Simulation summary

Compound & Symmetry & Case & Theory & Remark & Result & measured \\
\hline
AsBa3Br3 & Pm-3m & - & DFT (LDA) & without LO-TO splitting & highest optical phonon frequency at Γ 124 cm⁻¹ & - \\
Li2BeSnTe4 & I-4 & - & MACE-MPA-0 (machine-learned potential) & - & volume per atom 29.8 Å³ per atom & - \\
BrCl & Cmcm & +1% biaxial strain in the (100) plane & HSE06+D3 & - & calculated E$_{gap}$ 3.16 eV & - \\
CdLaSi$_2$ & P$\bar{3}$m1 & - & hybrid DFT (HSE06) & - & average DOS within approximately ±0.2 eV of the Fermi level 0.203 states/eV per atom; shear modulus (VRH average) 32.74 GPa; Young's modulus (Voigt–Reuss–Hill average) 84.97 GPa; elastic stiffness constant C$_{11}$ 127.8 GPa; elastic stiffness constant C$_{12}$ 46.79 GPa; elastic stiffness constant C$_{13}$ 44.24 GPa & - \\
Nb2O3 & C2/c & - & DFT-PBEsol & - & volume per atom 11.1 Å³ per atom & - \\
AgLiTi$_4$ & P4/mmm & - & PBEsol+DMFT & - & largest paramagnetic-state d-shell local moment at long times 0.136 Bohr magnetons; largest instantaneous d-shell moment m$_{inst}$ 1.696 Bohr magnetons; QP mass enhancement 1.168 & - \\
YNbSe4 & C2/c & -1% biaxial strain in the (010) plane & DFT (r2SCAN) & - & distance from niobium to the furthest atom in its first coordination sphere 2.717 Å; lattice strain perpendicular to the (010) planes 0.912 % & - \\
MoZrS$_4$ & Pmmn & +1.2% strain applied along the [100] axis & GFN1-xTB (tight binding) & doubtful: it relaxed to a cell whose proportions differ from the given one's by over 8% & ΔE vs. the undeformed cell 0.956 meV/atom; uniaxial stress (tension positive) 1.051 GPa & - \\
BeCdSi2As4 & I-4 & - & DFT-PBEsol & - & hole effective mass (harmonic mean over directions) 0.192 m₀; shear modulus (VRH average) 42.48 GPa; Young's modulus (Voigt–Reuss–Hill average) 106.9 GPa; elastic stiffness constant C$_{11}$ 113.6 GPa; elastic stiffness constant C$_{12}$ 52.52 GPa & - \\
OsSi$_4$As$_4$ & P1 & in the unit cell of OsSi$_4$P$_4$ & DFT-PBEsol & - & static k value 19.5 & - \\
CdMgSi$_2$As$_4$ & I$\bar{4}$ & +2.4% strain applied along the [110] axis & DFT (r2SCAN) & - & ΔE vs. the undeformed cell 3.307 meV/atom; uniaxial stress (tension positive) 1.841 GPa & - \\
Al$_8$CoFeMn$_2$ & I4/mmm & - & AM05 & - & average DOS within approximately ±0.4 eV of the Fermi level 0.572 states/eV per atom; spin polarization near E$_F$ -27.54 %; largest local spin magnetic moment μ$_{spin}$ 0.965 Bohr magnetons & - \\
Zr$_3$Cd$_2$O$_8$ & C2/m & - & PBE0 & - & calculated E$_{gap}$ 5.56 eV & - \\
InSrK$_2$ & P4/mmm & - & PET-OMat-S (machine-learned potential) & - & elastic stiffness constant C$_{44}$ 6.22 GPa; Poisson's ratio (Voigt–Reuss–Hill average) 0.280; v$_L$ (polycrystal) 2.406 km s⁻¹; polycrystalline shear wave velocity 1.330 km s⁻¹; elastic Debye temperature θ$_D$ 119.5 K & - \\
InAuO2 & P63/mmc & - & SCAN & - & volume per atom 14.7 Å³ per atom & - \\
Zn$_2$MgS$_2$Se & P3m1 & - & PET-MAD-S 1.6 (machine-learned potential) & - & volume per atom 21.6 Å³ per atom & - \\
Cu$_2$NiFe & I$\bar{4}$m2 & - & r²SCAN+SOC & - & average DOS within approximately ±0.2 eV of the Fermi level 0.636 states/eV per atom; largest local spin magnetic moment μ$_{spin}$ 3.163 Bohr magnetons; magnitude of the largest atomic orbital magnetic moment 0.054 Bohr magnetons & - \\
Au3TlTiS4 & P-43m & - & vdW-DF-cx & - & volume per atom 24.2 Å³ per atom & - \\
CaHfN2 & I-42d & - & DFT (r2SCAN) & - & volume per atom 16.4 Å³ per atom & - \\
LaNi5Al2 & I4/mmm & - & SCAN & - & average DOS within approximately ±0.2 eV of the Fermi level 0.405 states/eV per atom & - \\
Zn$_3$Cd$_2$S$_2$Se$_3$ & Imm2 & - & DFT-PBEsol & doubtful & mean electronic dielectric constant ε$_∞$ 7.173; zero-frequency electronic refractive index (directional average) 2.678 & - \\
SrZrPd2 & P4/mmm & -1.5% biaxial strain in the (001) plane, other dimensions held & PBEsol+SOC & - & average DOS within approximately ±0.2 eV of the Fermi level 0.670 states/eV per atom & - \\
Y2C electride & R-3m & - & AM05 & doubtful: it includes the strain energy of another functional's geometry & heat of formation -0.32 eV per atom & - \\
InBNP & R3m & at 5 GPa & DFT (r2SCAN) & - & lowest Γ-point phonon frequency excluding acoustic modes (imaginary reported as negative) 145.2 cm⁻¹ & - \\
Ga5In3Sb8 & P3m1 & - & DFT (r2SCAN) & - & volumetric mass density 5.540 g/cm^3; mean nearest-neighbour (NN) spacing 2.701 Å; a-axis length 4.434 Å; c lattice constant 29.35 Å; average Sb-site bond length (4 nearest neighbors) 2.729 Å & - \\
anatase-type zirconium(IV) oxide & - & 12 GPa & hybrid DFT (HSE06) & - & calculated E$_{gap}$ 5.68 eV & ZrO2 (phase not stated) at ambient pressure: band gap 5.8 eV \\
InGa3P2As2 & R3m & +3.38% shear strain between [0001] and [1-100] & DFT (r2SCAN) & without LO-TO splitting & highest optical phonon frequency at Γ 365 cm⁻¹ & - \\
Cs3Ag2I & P4/mmm & - & rev-vdW-DF2 & without LO-TO splitting & highest optical phonon frequency at Γ 75 cm⁻¹ & - \\
HgMgNi$_4$Fe$_2$N$_2$ & I4/mmm & - & DFT (r2SCAN) & - & average DOS within approximately ±0.4 eV of the Fermi level 0.531 states/eV per atom; spin polarization near E$_F$ -33.31 %; highest phonon frequency at q = 0 for the cell used in the calculation 706.3 cm⁻¹; largest local spin magnetic moment μ$_{spin}$ 2.510 Bohr magnetons; mixing energy relative to FeNi$_2$HgN and FeNi$_2$MgN in the P4/mmm structure 10.65 meV/atom & - \\
Hf2Ti3NbN6 & P-3m1 & - & DFT (r2SCAN) & - & average DOS within approximately ±0.4 eV of the Fermi level 0.405 states/eV per atom & - \\
GaCaSiN & P4/nmm & - & DFT-PBEsol & - & heat of formation -0.58 eV per atom & - \\
barium nickel trioxide & P6$_3$mc & -1% (0001) biaxial strain & DFT (r2SCAN) & doubtful & lowest Γ-point phonon frequency excluding acoustic modes (imaginary reported as negative) 35.23 cm⁻¹; mean electronic dielectric constant ε$_∞$ 5.637; zero-frequency electronic refractive index (directional average) 2.374 & - \\